DFT results

tetragonal Ba2ZrTiO6 (P4mm), neutral Zr(i), 30-atom supercell, elemental reference states by DFT (PBEsol) (remark: doubtful: the cell isn't fully relaxed) → formation energy 5.68 eV
monoclinic Hf4SiC2 (P2_1/m) by r2SCAN meta-GGA → cell parameter a 3.376 Å, unit cell dimension b 11.53 Å, c 5.799 Å
monoclinic Ba2SiSe3S2 (Cm) by MVS → direction-averaged hole mass m_h (harmonic mean) 0.664 m_e
rhombohedral Li3CuCl4 (R3m), (11-20) slab, 5.7 Å thick layer by HSE06 hybrid DFT → CBM depth below vacuum 1.90 eV
CaNiO3 (I4/mcm), (100) surface, 5.0 Å film by r2SCAN meta-GGA → density of states N(E) averaged over approximately E_F ± 0.2 eV 0.464 states/eV per atom, electron spin polarization in an energy window around E_F 49.09 %, largest local spin magnetic moment μ_spin 0.378 Bohr magnetons
RbMgBi (P4/nmm), Se substituting for Bi, 1 in 8 by AM05 → substitution energy E_sub -0.83 eV
trigonal CsScCdCl6 (P312), (11-20) slab, 10.0 Å thick layer by HSE06 hybrid DFT → CBM depth below vacuum 3.47 eV
tetragonal AuAg2S2 (I4/mmm), N(S), site fraction 1/10 by r²SCAN+D3(BJ) → substitution energy E_sub 3.41 eV
rhombohedral MgPb3SnS5 (R3m), (11-20) slab, 6.1 Å thick layer by HSE06 hybrid DFT → theoretical direct gap E_g,dir 1.142 eV
tetragonal Rh8Ni (I4/mmm), (110) slab, 16.9 Å thick layer by DFT (PBEsol) → theoretical bandgap 0.00 eV
monoclinic TaNb2C3 (C2/m), neutral Vac(Nb) (site 3 of 3), supercell size: 36 atoms by r2SCAN meta-GGA → average outward displacement of the defect's nearest neighbors 0.035 Å, maximum change in position of a host atom 0.125 Å
trigonal Ga7AlN6P2 (P3m1), neutral Al(i), 48-atom supercell, elemental reference states by DFT (PBEsol) → formation energy 0.87 eV
elpasolite-type Cs2NaAlF6, (110) slab, 9.1 Å thick layer by BEEF-vdW → E_vac − E_VBM 7.31 eV
triclinic TiNb2As (P1), neutral Vac(Nb) (14-fold site), 32-atom supercell, elemental reference states by r²SCAN+SOC (remark: doubtful: it includes the strain energy of another functional's geometry) → formation energy 3.04 eV
monoclinic AgNCO (P2_1/m), Co(Ag), site fraction 1/8 by N12 (remark: doubtful) → theoretical maximum bandgap in the neighbourhood of the Fermi energy 1.137 eV
tetragonal CaIrGa6 (P4/mmm) by HSE06 hybrid DFT (remark: doubtful: it includes the strain energy of another functional's geometry) → heat of formation -0.45 eV per atom
tetragonal Mg2BiO4 (I4_1/amd), neutral Vac(O), supercell size: 28 atoms by HISS → density of states N(E) averaged over approximately E_F ± 0.4 eV 0.169 states/eV per atom
monoclinic ScAl2B3N6 (Cm), O(N) (site 3 of 6), doped with 5.56% oxygen by r2SCAN meta-GGA → net μ_spin per cell 0.999 Bohr magnetons, largest local spin magnetic moment μ_spin 0.210 Bohr magnetons
cubic Rb2AcOsO6 (Fm-3m), Ba(Rb), site fraction 1/8 by HSE06 hybrid DFT (remark: doubtful: it includes the strain energy of another functional's geometry) → substitution energy E_sub -2.76 eV
tetragonal BaMg2P2 (I4/mmm), neutral Vac(Ba), 45-atom supercell, elemental reference states by AM05 (remark: doubtful: it includes the strain energy of another functional's geometry) → formation energy 4.48 eV
orthorhombic CrRh5 (Cmmm), (010) slab, 11.2 Å thick layer by r2SCAN meta-GGA → density of states N(E) averaged over approximately E_F ± 0.2 eV 1.115 states/eV per atom, electron spin polarization in an energy window around E_F 27.48 %, largest local spin magnetic moment μ_spin 2.624 Bohr magnetons
cinnabar mercury telluride, Ca(Hg), site fraction 1/12 by PET-OMat-S (machine-learned potential) → substitution energy E_sub -2.41 eV
MgSc4PdCu2 (R-3m), (11-20) surface, 11.7 Å film by DFT-LDA → density of states N(E) averaged over approximately E_F ± 0.2 eV 0.948 states/eV per atom
triclinic Cu4ZnCdGe2S4Te4 (P1) by DFT (PBEsol) → threshold energy for strong absorption (10 per micrometer) 1.069 eV, optical reflectance for 589 nm light 31.30 %, index of refraction at 589 nm 3.258, imaginary refractive index (589 nm) 0.916, index of refraction at 193 nm 1.773, imaginary refractive index (193 nm) 2.129